{"formula": "BiZrO4", "sg": "P-1", "case": "absolute temperature 300 K", "xc": "r2SCAN", "lattice component of thermal conductivity (κl) [W/mK]": 2.3, "lattice thermal conductivity κ_pure of isotopically pure material [W/mK]": 2.3, "κph with boundary scattering for 100 nm grains [W/mK]": 1.9, "thermal diffusivity α (lattice only) [mm²/s]": 0.94, "isochoric heat capacity per unit volume [MJ/(m³ K)]": 2.50, "anharmonic phonon linewidth as a percentage of phonon frequency (weighted by heat capacity)": 3.2}